DFT results

| Crystal | Case | Method | Remark | lg(k_des/s⁻¹) for gaseous product desorption, T = 250 °C |
|---|---|---|---|---|
| methylated amorphous SiO2 (a model of SiOCH), with 2.8 Si-CH3 and 1.4 OH per nm² | reaction O-H* + TiI4 → O-TiI3* + HI, 1.45 nm² cell, gas at 10 Pa | transition-state theory on ωB97M-V//r2SCAN+rVV10 | not checked against measurements; one patch of a glass that a learned potential made; the slab may have a lower form | 12.7 |